First-principles data

Formula, Case, Theory, "Absorption energy (H taken from gaseous ½ H2, negative if exothermic) [eV]"
subsurface H_i in Rh(100), "areal hydrogen concentration 1.7 nm⁻², lowest-energy configuration with the atom 2.15–4.3 Å below the surface", rev-vdW-DF2, 0.29